{"compound": "Mg4Sc3Ag", "space_group": "Im-3m", "method": "DFT-HSE06", "remark": "doubtful: it includes the strain energy of another functional's geometry", "ΔE_mix vs. Pm-3m MgSc and Pm-3m MgAg [meV per atom]": 55.41}
{"compound": "Ag3ScMg4", "space_group": "Im-3m", "method": "DFT-PBEsol", "remark": "doubtful: the cell and its end members may not have kept one structure", "ΔE_mix vs. Pm-3m MgSc and Pm-3m MgAg [meV per atom]": 116.9}